compound	system	method	remark	result
the aqueous cleavage of the Si-O bond of SiF3-OSiH3 (a cluster model of SiO2) by H2F3⁻	3 further explicit waters, etchant at 1 mol/L, associative path	LC-ωPBE-D3(BJ)/SMD//B3LYP-D4	this method missed its lab check; the change with temperature is unreliable	log10 of the Eyring rate per bond in s⁻¹ (80 °C, 1 mol/L of etchant) 6.4
hydrolysis of the Ge-Ge bond in GeH(OH)2-GeH3 (a cluster model of germanium) in aqueous solution	direct mechanism in pure water, no adduct, 3 extra explicit H2O	LC-ωPBE-D3(BJ)/SMD//B3LYP-D4	this method missed its lab check; the change with temperature is unreliable; ωB97M-V's barriers for Ge and SiGe are far above those from measured etch rates	log10 of the Eyring rate per bond in s⁻¹ (80 °C, in pure water) -12.2; log10 of the Eyring rate per bond in s⁻¹ (160 °C, in pure water) -9.3
aqueous-phase Zn–O bond scission by H3PO4 in the Zn(OH)(H2O)2–OZn(OH)(H2O)2 cluster model of In-, Ga-, Zn- or Sn-based oxides (IGZO, ITO, etc.)	3 additional explicit water molecules, 1 M etchant, pathway in which the metal first binds the incoming group	ωB97M-V/C-PCM//B3LYP-D4	this method missed its lab check; the change with temperature is unreliable; the metal has fewer neighbors than in many solids, so may react far more easily than its film; the metal may hold too few waters; ωB97M-V's barriers on metals are below measured ones; forms with a further bridge, which can be much lower, were left out	log10 of the Eyring rate per bond in s⁻¹ (80 °C, 1 mol/L of etchant) 7.1; log10 of the Eyring rate per bond in s⁻¹ (160 °C, 1 mol/L of etchant) 8.1
aqueous cleavage of the Si-O bond of Si(OH)-O at a corner of the cube Si8O12, whose other corners bear H (a cluster model of SiO2) by HF with H3O⁺	extra explicit H2O: 3, etchant: 1 mol/L, preassociated, mechanism: associative	LC-ωPBE-D3(BJ)/SMD//B3LYP-D4	this method missed its lab check; the change with temperature is unreliable	log10 of the Eyring rate per bond in s⁻¹ (80 °C, 1 mol/L of preassociated etchant) -1.4